We ran r2SCAN+D4 on Si3H3OBr7·2H2O [P1] and found that its formation enthalpy is -0.89 eV atom⁻¹.

When Ca2Ir3Al [P63/mmc] is calculated with DFT (r2SCAN), the formation enthalpy is -0.65 eV atom⁻¹.

When W2InC [P63/mmc] is calculated with DFT (r2SCAN), the formation enthalpy is 0.31 eV atom⁻¹.

When VAuS₂ [R3̄m] (no spin) is calculated with DFT (r2SCAN), the formation enthalpy is -0.73 eV atom⁻¹.

When ScPd2Zn [Fm-3m] is calculated with DFT (r2SCAN), the formation enthalpy is -0.80 eV atom⁻¹.

When RuCo₂Li₃O₆ [C2] is calculated with r2SCAN+U, the formation enthalpy is -1.66 eV atom⁻¹.

We ran r2SCAN+D4 on GeAsS [P3̄m1] and found that its formation enthalpy is -0.15 eV atom⁻¹.

We ran r2SCAN+U on CoEu₂Si₂O₇ [P4̄2₁m] and found that its formation enthalpy is -2.97 eV atom⁻¹.